DFT results

* Cs1 Te5 Ti1 U1 (space group Pmma, #51), under biaxial strain of +0.8% in the (001) plane: r2SCAN net spin moment 0.3 Bohr magnetons per atom
* In1 P1 Te1 Zn1 (space group R3m, #160): PET-OMAD-S (machine-learned potential) E_form -0.3 eV atom⁻¹
* Sr2CoGa2O6 (space group C2/m): r2SCAN net spin moment 0.3 Bohr magnetons per atom
* nickel carbide (space group P6322, #182), under biaxial strain of +1.5% in the (10-10) plane: HSE06 theoretical band gap 0.0 eV
* Al4 Co1 Pt1 Rh2 (space group R-3m, #166): HSE06 average volume per atom 13 Å^3/atom
* As3 Mg2 P1 (space group Cmc21, #36): GAM average volume per atom 25 Å^3/atom
* BaSrRhPb (space group R3m): PET-OMat-S (machine-learned potential) incompressibility 23 GPa
* Mg2LaNi (space group Cmcm): PBEsol E_form -0.2 eV atom⁻¹